[r2SCAN+U] rhombohedral Ni2BiYO6 (space group R3, No. 146): C11 = 259 GPa, C12 = 133 GPa, C13 = 101 GPa, C33 = 186 GPa, C44 = 76.6 GPa, C14 = -5.2 GPa
[DFT-r2SCAN] monoclinic AgNi2Sc8 (space group C2/m, No. 12): C46 = 3.4 GPa